DFT results

An O atom (bonded to 3 In and 1 Ga; 2.69 Å from the defect) at an O vacancy holding one H (charge +1; as H on metal; the missing O was bonded to 2 Ga; nearest metals Ga at 1.8 Å, Ga at 2.4 Å, Zn at 2.7 Å, Ga at 2.9 Å and Zn at 3.0 Å) in a-In–Ga–Zn–O with cation ratio In:Ga:Zn = 1:4:1 was studied in HSE06 on r2SCAN geometries (remark: such values missed their lab check; a learned potential made the glass), where its oxygen-17 quadrupolar coupling C_Q equals 2.52 MHz.

An O atom (bonded to 3 In; 2.64 Å from the defect) at interstitial H (charge -1; as H on metal; nearest metals Zn at 1.7 Å, In at 1.8 Å, Zn at 2.8 Å, Ga at 3.1 Å and In at 3.2 Å) in a-In–Ga–Zn–O with cation ratio In:Ga:Zn = 3:1:1 was studied in DFT (r2SCAN) (remark: such values missed their lab check; a learned potential made the glass; usually not the lowest form at this charge), where its oxygen-17 quadrupolar coupling C_Q equals 5.65 MHz and its EFG asymmetry parameter η equals 0.71.

Within DFT (r2SCAN), an O atom (bonded to 3 In and 1 Zn; 2.83 Å from the defect) at an O vacancy (charge +2; the missing O was bonded to 2 In, 1 Ga and 1 Zn; nearest metals Zn at 2.3 Å, Ga at 2.3 Å, In at 2.4 Å, In at 2.4 Å and Zn at 3.7 Å) in amorphous InGaZnO4 (cooled at 3 K/ps) (remark: such values missed their lab check; a learned potential made the glass) is found to have an oxygen-17 quadrupolar coupling C_Q of -1.87 MHz and an EFG asymmetry parameter η of 0.85.

An O atom (bonded to 4 Zn; 2.99 Å from the defect) at an O vacancy holding one H (charge -1; as H on metal; the missing O was bonded to 1 In and 2 Zn; nearest metals Zn at 1.9 Å, Zn at 2.0 Å, In at 2.4 Å, In at 2.7 Å and Zn at 2.8 Å) in a-In–Ga–Zn–O with cation ratio In:Ga:Zn = 5:1:6 was studied in LAK on r2SCAN geometries (remark: such values missed their lab check; a learned potential made the glass; metals trap two of the electrons, and in HSE06 such forms are almost never as stable as charge +1), where its oxygen-17 quadrupolar coupling C_Q equals -1.47 MHz.

An O atom (bonded to 2 In and 2 Ga; 3.07 Å from the defect) at an O vacancy (charge 0; the missing O was bonded to 4 In; nearest metals In at 1.7 Å, In at 1.9 Å, In at 2.3 Å, In at 2.4 Å and Ga at 3.5 Å) in indium gallium oxide (amorphous, 2 In per 1 Ga) was studied in HSE06 on r2SCAN geometries (remark: such values missed their lab check; a learned potential made the glass; it may ionize in a larger cell), where its oxygen-17 quadrupolar coupling C_Q equals 2.34 MHz.

Within DFT (r2SCAN), an O atom (bonded to 2 Ga and 1 Zn; 1.81 Å from the defect) at an O vacancy (charge +2; the missing O was bonded to 1 Ga and 2 Zn; nearest metals Ga at 1.9 Å, Zn at 2.6 Å, Zn at 3.0 Å, Ga at 3.0 Å and Zn at 3.6 Å) in gallium zinc oxide (amorphous, 1 Ga per 2 Zn) (remark: such values missed their lab check; a learned potential made the glass; the sign means little, as η is near 1) is found to have an oxygen-17 quadrupolar coupling C_Q of 4.89 MHz and an EFG asymmetry parameter η of 0.98.

Within DFT (r2SCAN), an O atom (bonded to 2 In and 2 Ga; to 2 Ga and 1 Zn without the defect; 2.22 Å from the defect) at an O vacancy with one H 3.3 Å away (charge -1; as H on metal; the missing O was bonded to 2 Ga and 1 Zn; the metals nearest to the vacant site are Ga at 1.6 Å, In at 2.0 Å, Ga at 2.2 Å, Zn at 3.3 Å and In at 3.7 Å) in amorphous In-Ga-Zn oxide (In:Ga:Zn = 10:1:1) (remark: such values missed their lab check; a learned potential made the glass; it may ionize in a larger cell; metals trap two of the electrons, and in HSE06 such forms are almost never as stable as charge +1; includes a lasting rearrangement of the glass) is found to have an oxygen-17 quadrupolar coupling C_Q of 3.97 MHz and an EFG asymmetry parameter η of 0.27.

An O atom (bonded to 2 Ga and 2 Zn; 3.42 Å from the defect) at interstitial H (charge +1; as a hydroxyl; nearest metals Zn at 2.3 Å, Ga at 2.5 Å, Ga at 2.6 Å, Zn at 2.7 Å and Ga at 3.1 Å) in amorphous In-Ga-Zn oxide (In:Ga:Zn = 1:3:6) was studied in HSE06 on r2SCAN geometries (remark: such values missed their lab check; a learned potential made the glass), where its oxygen-17 quadrupolar coupling C_Q equals -2.38 MHz.

Within LAK on r2SCAN geometries, an O atom (bonded to 1 In and 3 Zn; 2.96 Å from the defect) at an O vacancy holding one H (charge +1; as H on metal; the missing O was bonded to 1 In and 3 Zn; nearest metals Zn at 1.8 Å, In at 2.1 Å, Zn at 2.5 Å, Zn at 2.6 Å and Zn at 2.9 Å) in amorphous In-Zn oxide (In:Zn = 1:3) (remark: such values missed their lab check; a learned potential made the glass) is found to have an oxygen-17 quadrupolar coupling C_Q of 3.74 MHz.

An O atom (bonded to 4 Zn at 1.95 to 2.08 Å) in gallium zinc oxide (amorphous, 1 Ga per 5 Zn) (defect-free quenched configuration #3) was studied in LAK on r2SCAN geometries (remark: such values missed their lab check; a learned potential made the glass), where its oxygen-17 quadrupolar coupling C_Q equals 1.63 MHz.

Within LAK on r2SCAN geometries, an O atom (bonded to 1 In and 2 Ga at 1.83 to 2.24 Å) (the lower in coupling of 2 such) in indium gallium oxide (amorphous, 1 In per 1 Ga) (defect-free quenched configuration #7) (remark: such values missed their lab check; a learned potential made the glass) is found to have an oxygen-17 quadrupolar coupling C_Q of 3.50 MHz.

Within HSE06 on r2SCAN geometries, an O atom (bonded to 3 Ga; 3.31 Å from the defect) at an O vacancy (charge +2; the missing O was bonded to 3 Ga; nearest metals Ga at 2.2 Å, Ga at 2.6 Å, Ga at 2.9 Å, Ga at 3.1 Å and Ga at 3.1 Å) in indium gallium oxide (amorphous, 1 In per 5 Ga) (remark: such values missed their lab check; a learned potential made the glass) is found to have an oxygen-17 quadrupolar coupling C_Q of 5.39 MHz.

Within DFT (r2SCAN), an O atom (bonded to 2 In, 1 Ga and 1 Zn; 2.86 Å from the defect) at an O vacancy (charge +2; the missing O was bonded to 2 In and 2 Zn; nearest metals Zn at 2.3 Å, In at 2.3 Å, In at 2.4 Å, Zn at 2.9 Å and Zn at 3.2 Å) in amorphous In-Ga-Zn oxide (In:Ga:Zn = 1:1:2) (remark: such values missed their lab check; a learned potential made the glass; includes a lasting rearrangement of the glass) is found to have an oxygen-17 quadrupolar coupling C_Q of 2.63 MHz and an EFG asymmetry parameter η of 0.76.

Within DFT (r2SCAN), an O atom (bonded to 3 In; 3.67 Å from the defect) at interstitial H (charge -1; as H on metal; nearest metals Ga at 1.6 Å, In at 2.0 Å, In at 3.1 Å, In at 3.3 Å and In at 3.4 Å) in a-In–Ga–Zn–O with cation ratio In:Ga:Zn = 4:1:1 (remark: such values missed their lab check; a learned potential made the glass; usually not the lowest form at this charge; includes a lasting rearrangement of the glass) is found to have an oxygen-17 quadrupolar coupling C_Q of 5.10 MHz and an EFG asymmetry parameter η of 0.49.

An O atom (bonded to 3 In and 1 Zn; 3.41 Å from the defect) at interstitial H (charge +1; as a hydroxyl; nearest metals Zn at 2.5 Å, Zn at 2.5 Å, Ga at 2.5 Å, In at 2.7 Å and In at 3.2 Å) in a-In–Ga–Zn–O with cation ratio In:Ga:Zn = 2:1:2 was studied in HSE06 on r2SCAN geometries (remark: such values missed their lab check; a learned potential made the glass), where its oxygen-17 quadrupolar coupling C_Q equals 2.60 MHz.

Within r2SCAN with semicore states, an O atom (bonded to 1 In and 3 Zn at 1.92 to 2.08 Å) in indium zinc oxide (amorphous, 1 In per 1 Zn) (defect-free quenched configuration #5) (remark: such values missed their lab check; a learned potential made the glass) is found to have an oxygen-17 quadrupolar coupling C_Q of 3.35 MHz.

Within r2SCAN with semicore states, an O atom (bonded to 1 Ga and 3 Zn at 1.93 to 2.16 Å) in gallium zinc oxide (amorphous, 1 Ga per 1 Zn) (defect-free quenched configuration #8) (remark: such values missed their lab check; a learned potential made the glass) is found to have an oxygen-17 quadrupolar coupling C_Q of 4.40 MHz.

Within LAK on r2SCAN geometries, an O atom (bonded to 3 In and 1 Zn; 3.08 Å from the defect) at an O vacancy (charge +2; the missing O was bonded to 2 In, 1 Ga and 1 Zn; nearest metals In at 2.4 Å, In at 2.5 Å, Ga at 2.6 Å, Zn at 2.9 Å and Zn at 3.0 Å) in a-In–Ga–Zn–O with cation ratio In:Ga:Zn = 3:2:1 (remark: such values missed their lab check; a learned potential made the glass; the sign means little, as η is near 1) is found to have an oxygen-17 quadrupolar coupling C_Q of -3.47 MHz.

An O atom (bonded to 2 In and 1 Zn at 1.92 to 2.21 Å) in indium zinc oxide (amorphous, 5 In per 1 Zn) (defect-free quenched configuration #6) was studied in r2SCAN with semicore states (remark: such values missed their lab check; a learned potential made the glass), where its oxygen-17 quadrupolar coupling C_Q equals 2.03 MHz.

An O atom (bonded to 2 Ga and 1 Zn at 1.82 to 1.93 Å) in gallium zinc oxide (amorphous, 5 Ga per 1 Zn) (defect-free quenched configuration #4) was studied in r2SCAN with semicore states (remark: such values missed their lab check; a learned potential made the glass), where its oxygen-17 quadrupolar coupling C_Q equals 5.77 MHz.

Within HSE06 on r2SCAN geometries, an O atom (bonded to 2 In and 2 Zn; 2.98 Å from the defect) at an O vacancy (charge +2; the missing O was bonded to 2 In and 2 Zn; nearest metals Zn at 2.2 Å, In at 2.5 Å, Zn at 2.6 Å, In at 2.6 Å and Zn at 3.3 Å) in amorphous In-Zn oxide (In:Zn = 1:2) (remark: such values missed their lab check; a learned potential made the glass) is found to have an oxygen-17 quadrupolar coupling C_Q of 2.77 MHz.

An O atom (bonded to 2 In and 2 Zn; 3.59 Å from the defect) at an O vacancy (charge 0; the missing O was bonded to 3 In and 1 Zn; nearest metals In at 2.2 Å, In at 2.3 Å, Zn at 2.4 Å, Zn at 3.2 Å and Zn at 3.2 Å) in a-In–Ga–Zn–O with cation ratio In:Ga:Zn = 2:1:3 was studied in HSE06 on r2SCAN geometries (remark: such values missed their lab check; a learned potential made the glass; it may ionize in a larger cell; includes a lasting rearrangement of the glass; the sign means little, as η is near 1), where its oxygen-17 quadrupolar coupling C_Q equals 3.42 MHz.

An O atom (bonded to 1 In, 1 Ga and 2 Zn; 3.04 Å from the defect) at an O vacancy holding one H (charge -1; as H on metal; the missing O was bonded to 1 In, 1 Ga and 1 Zn; nearest metals In at 1.8 Å, Zn at 2.1 Å, Ga at 2.3 Å, In at 3.2 Å and In at 3.3 Å) in a-In–Ga–Zn–O with cation ratio In:Ga:Zn = 2:3:1 was studied in DFT (r2SCAN) (remark: such values missed their lab check; a learned potential made the glass; it may ionize in a larger cell; metals trap two of the electrons, and in HSE06 such forms are almost never as stable as charge +1; includes a lasting rearrangement of the glass), where its oxygen-17 quadrupolar coupling C_Q equals -2.58 MHz and its EFG asymmetry parameter η equals 0.71.

Within HSE06 on r2SCAN geometries, an O atom (bonded to 3 In and 1 Ga; 3.22 Å from the defect) at interstitial H (charge -1; as a hydroxyl; nearest metals Ga at 2.3 Å, In at 2.4 Å, Ga at 2.6 Å, In at 2.6 Å and In at 3.4 Å) in amorphous In-Ga oxide (In:Ga = 3:1) (remark: such values missed their lab check; a learned potential made the glass; it may ionize in a larger cell; metals trap two of the electrons, and in HSE06 such forms are almost never as stable as charge +1; the sign means little, as η is near 1) is found to have an oxygen-17 quadrupolar coupling C_Q of -1.91 MHz.